DFT results

[B2GP-PLYP-D3(BJ)//ωB97X-D3(BJ)] gas-phase dissociative ionization e⁻ + dmp → (CH3)2NCH2CH2⁺ (rearranged) + CH2 + 2 e⁻, parent molecule: 3-dimethylaminopropyl radical (remark: not checked against measurements): thermochemical reaction threshold ΔE(0 K) = 8.77 eV
[B2GP-PLYP-D3(BJ)//ωB97X-D3(BJ)] gas-phase dissociative ionization e⁻ + APTES → CH3CH2OSi(CH2CH2)(OCH2CH3)2 + CH2NH2⁺ + 2 e⁻, parent molecule: (3-aminopropyl)triethoxysilane (remark: not checked against measurements): thermochemical reaction threshold ΔE(0 K) = 9.53 eV
[r2SCAN-D4//ωB97X-D3(BJ)] gas-phase dissociative ionization e⁻ + Si(vinyl)Cl3 → Si(vinyl)Cl2 + Cl⁺ + 2 e⁻ (remark: not checked against measurements): thermochemical reaction threshold ΔE(0 K) = 17.63 eV
[B2GP-PLYP-D3(BJ)//ωB97X-D3(BJ)] gas-phase dissociative electron attachment e⁻ + SiCl3(NHMe) → SiCl3 + NHMe⁻ (remark: not checked against measurements): thermochemical reaction threshold ΔE(0 K) = 4.05 eV